| crystal | space group | system | theory | remark | result |
|---|---|---|---|---|---|
| Sc5Au4In | P4/mmm | neutral scandium-on-gold antisite (Sc_Au) (site 1 of 2), simulation box of 40 atoms | r²SCAN | - | average outward relaxation of the first-neighbor shell around the defect 0.125 Å; max. displacement of host atoms 0.445 Å |
| MoTiTe4 | P-6m2 | neutral Li interstitial, 24-atom cell | r2SCAN+rVV10 | - | near-Fermi-level density of states (DOS, window half-width ≈ 0.4 eV) 0.358 states/eV per atom |
| FeGa3 | P42/mnm | gallium-site platinum (Pt_Ga) (3-fold site), Pt doping level: 8.33% | WC | doubtful: the moment doesn't fit the electron count, so bands are partly filled on this k-mesh | net spin magnetisation per cell 3.5 Bohr magnetons; largest atomic spin magnetic moment 1.054 Bohr magnetons |
| ordered GaP0.75Sb0.25 | I-42m | (100)-oriented surface, d_slab = 11.2 Å | optPBE-vdW | doubtful: it includes the strain energy of another functional's geometry | γ_surf 1.16 J/m2 |
| Y2IrNi | P21/m | - | r²SCAN | - | near-Fermi-level density of states (DOS, window half-width ≈ 0.2 eV) 0.550 states/eV per atom |
| MgHfCuZn | F-43m | neutral hafnium-on-copper antisite (Hf_Cu), simulation box of 32 atoms | r2SCAN+SOC | - | near-Fermi-level density of states (DOS, window half-width ≈ 0.4 eV) 0.414 states/eV per atom |
| Rb2NiCl5 | I4mm | (100)-oriented surface, d_slab = 17.6 Å | LDA | - | EA 5.99 eV |
| BaAu3Bi3 | P63/m | (0001) surface, 7.2 Å film | r²SCAN | - | VBM depth below vacuum 3.87 eV |